Ag2CdSiTe4 (space group I-42m), temperature: 600, bands: hse06, carriers: electrons, doping: 19 by strained cells' levels (r2SCAN, without spin-orbit coupling) → electron DP constant 5.3 eV
B2P2O7F2 (space group P3) by DFT-r2SCAN → compression modulus 33 GPa